free-standing monolayer MoSi2N4 was studied in HSE06 (remark: such values missed their lab check), where its valence band maximum vs. vacuum equals -5.79 eV.
GaN(10-10), with one F on each top Ga and one H on each top N was studied in r²SCAN+rVV10 (remark: a thin slab's edges, which may be those of its other face), where its VBM vs. vacuum equals -8.06 eV and its conduction band edge position with respect to the vacuum level equals -5.12 eV.
Within r²SCAN+rVV10, free-standing monolayer WSi2N4 (remark: such values missed their lab check) is found to have a valence band maximum vs. vacuum of -5.22 eV.
Within HSE06//r²SCAN+rVV10, Si(100)-(2×1), with one OH and one H on each dimer, and every OH on the same side of the row (remark: a thin slab's edges, which may be those of its other face) is found to have a VBM vs. vacuum of -5.15 eV and a conduction band edge position with respect to the vacuum level of -3.41 eV.
Within r²SCAN+rVV10, AlN(0001), with three F for every four top Al atoms (remark: the slab has an unscreened polarization field; a thin slab's edges, which may be those of its other face) is found to have a VBM vs. vacuum of -8.36 eV.
a free monolayer of MoSe2 was studied in HSE06//r²SCAN+rVV10 (remark: a thin slab's edges, which may be those of its other face), where its VBM vs. vacuum equals -5.73 eV and its conduction band edge position with respect to the vacuum level equals -3.82 eV.
Within rev-vdW-DF2, free-standing monolayer GeSe (puckered) (remark: such values missed their lab check) is found to have a valence band maximum vs. vacuum of -4.71 eV.
Within r²SCAN+rVV10, bare bixbyite Y2O3(111) (remark: a thin slab's edges, which may be those of its other face) is found to have a VBM vs. vacuum of -5.70 eV and a conduction band edge position with respect to the vacuum level of -2.19 eV.
Ge(100)-(2×1), with one OH and one H on each dimer, and every OH on the same side of the row was studied in HSE06//r²SCAN+rVV10 (remark: a thin slab's edges, which may be those of its other face), where its VBM vs. vacuum equals -5.28 eV and its conduction band edge position with respect to the vacuum level equals -3.57 eV.
Within dielectric-dependent range-separated hybrid r²SCAN, free-standing monolayer WS2 (2H) under 4% biaxial tension (remark: such values missed their lab check) is found to have a valence band maximum vs. vacuum of -6.17 eV.
Within HSE06//r²SCAN+rVV10, a free monolayer of WSe2 (remark: a thin slab's edges, which may be those of its other face) is found to have a VBM vs. vacuum of -5.48 eV and a conduction band edge position with respect to the vacuum level of -3.44 eV.
Within HSE06//r²SCAN+rVV10, chlorinated rutile TiO2(110), with 2.6 terminal Cl and 2.6 bridging Cl per nm² (remark: a thin slab's edges, which may be those of its other face) is found to have a VBM vs. vacuum of -8.81 eV.
Within HSE06//r²SCAN+rVV10, bare GaSb(110) (remark: a thin slab's edges, which may be those of its other face) is found to have a VBM vs. vacuum of -4.83 eV and a conduction band edge position with respect to the vacuum level of -3.83 eV.
free-standing monolayer 1T-PtSe2 was studied in rev-vdW-DF2 (remark: such values missed their lab check), where its valence band maximum vs. vacuum equals -5.86 eV.
free-standing monolayer ZrNCl (β) was studied in HSE06 (remark: such values missed their lab check), where its valence band maximum vs. vacuum equals -7.43 eV.
Within HSE06//r²SCAN+rVV10, bare monoclinic ZrO2(-111) (remark: a thin slab's edges, which may be those of its other face) is found to have a VBM vs. vacuum of -7.54 eV and a conduction band edge position with respect to the vacuum level of -2.34 eV.
hydroxylated monoclinic HfO2(-111), with 2.3 terminal OH and 2.3 bridging OH per nm² was studied in r²SCAN+rVV10 (remark: a thin slab's edges, which may be those of its other face), where its VBM vs. vacuum equals -7.00 eV and its conduction band edge position with respect to the vacuum level equals -2.17 eV.
bare amorphous Al2O3 was studied in HSE06//r²SCAN+rVV10 (remark: one small patch, and a learned potential made the glass; a thin slab's edges, which may be those of its other face), where its VBM vs. vacuum equals -8.03 eV and its conduction band edge position with respect to the vacuum level equals -2.64 eV.
Within HSE06+D3(BJ)//r²SCAN+rVV10, bare InP(110) (remark: a thin slab's edges, which may be those of its other face) is found to have a valence band maximum relative to the vacuum level of -5.60 eV and a conduction band minimum relative to the vacuum level of -3.91 eV.
Si0.5Ge0.5(100)-(2×1), with one H on each dimer atom was studied in HSE06//r²SCAN+rVV10 (remark: one random arrangement of the alloy; a thin slab's edges, which may be those of its other face), where its VBM vs. vacuum equals -5.22 eV and its conduction band edge position with respect to the vacuum level equals -3.40 eV.
free-standing monolayer phosphorene was studied in r²SCAN+rVV10 + spin-orbit coupling (remark: such values missed their lab check), where its valence band maximum vs. vacuum equals -5.20 eV.
free-standing monolayer h-BN was studied in rev-vdW-DF2 (remark: such values missed their lab check), where its valence band maximum vs. vacuum equals -5.97 eV.
amorphous SiO2 with 4.1 F per nm² was studied in r²SCAN+rVV10 (remark: one small patch, and a learned potential made the glass; this level lies at the slab's back; the surface is metastable, as it has a lower form; a thin slab's edges, which may be those of its other face), where its VBM vs. vacuum equals -8.84 eV.
hydroxylated wurtzite ZnO(0001), with 5.6 bridging OH per nm² was studied in r²SCAN+rVV10 (remark: the slab has an unscreened polarization field; a thin slab's edges, which may be those of its other face), where its VBM vs. vacuum equals -4.23 eV and its conduction band edge position with respect to the vacuum level equals -2.66 eV.
Within r²SCAN+rVV10 + spin-orbit coupling, free-standing monolayer GaS (remark: such values missed their lab check) is found to have a valence band maximum vs. vacuum of -6.49 eV.